Computed values

harmonic transition-state theory on optB88-vdW//rev-vdW-DF2 run on CNH2* → NH2* + C* on Si-terminated PtSi(011) (b < a < c setting) (remark: the same calculation in rev-vdW-DF2 missed its lab check on barriers; the surface itself rearranges; a much lower path may exist) finished: log₁₀ of the forward rate constant k_f (s⁻¹) at 200 °C = -5.0, log₁₀ of the forward rate constant k_f (s⁻¹) at 300 °C = -1.9, log₁₀ of the forward rate constant k_f (s⁻¹) at 400 °C = 0.3, log10 of the site-normalized backward rate constant in s⁻¹ at unit coverages, 300 °C = -1.0
harmonic transition-state theory on rev-vdW-DF2 run on surface step SiH3SiH2SiH2(ads) → SiH2SiH2(ads) + SiH3(ads) on CsCl-structured RuSi(110) with mixed Ru/Si termination (remark: this method missed its lab check on barriers; an adsorbate has partly split; the saddle has no imaginary mode on a rigid slab; an earlier saddle may be higher; further bonds break past the saddle) finished: log₁₀ of the forward rate constant k_f (s⁻¹) at 200 °C = 0.9, log₁₀ of the forward rate constant k_f (s⁻¹) at 300 °C = 2.9, log₁₀ of the forward rate constant k_f (s⁻¹) at 400 °C = 4.2
harmonic transition-state theory on RPBE//rev-vdW-DF2 run on reaction PhEt* + O* → cyclo[C(CH2CH2)CHCHCHCHCH]* + OH* on Ru(10-15), PhEt: ethylbenzene finished: log₁₀(k_1/s⁻¹), forward step, per site with θ = 1 for each adsorbed reactant, T = 200 °C = -4.5, log₁₀(k_1/s⁻¹), forward step, per site with θ = 1 for each adsorbed reactant, T = 300 °C = -1.6, log₁₀(k_1/s⁻¹), forward step, per site with θ = 1 for each adsorbed reactant, T = 400 °C = 0.4, log10 of the site-normalized backward rate constant in s⁻¹ at unit coverages, 300 °C = -1.1
harmonic transition-state theory on optB88-vdW//rev-vdW-DF2 run on the reaction Ir(C2H5)Cl2* → Ir(C2H4)Cl2* + H* on Ir(111) (remark: the same calculation in rev-vdW-DF2 missed its lab check on barriers; further bonds break past the saddle) finished: log₁₀ of the forward rate constant k_f (s⁻¹) at 200 °C = 12.9, log₁₀ of the forward rate constant k_f (s⁻¹) at 300 °C = 12.8, log₁₀ of the forward rate constant k_f (s⁻¹) at 400 °C = 12.8, log10 of the site-normalized backward rate constant in s⁻¹ at unit coverages, 300 °C = 9.8